Calculated properties

At the DFT-PBEsol level, a BaLiTeF(100) slab [P4/nmm] (8.9 Å film) shows a computed band gap of 2.03 eV.
At the DFT-HSE06 level, ordered Ga0.5Al0.5N [R3m] shows a computed band gap of 4.01 eV.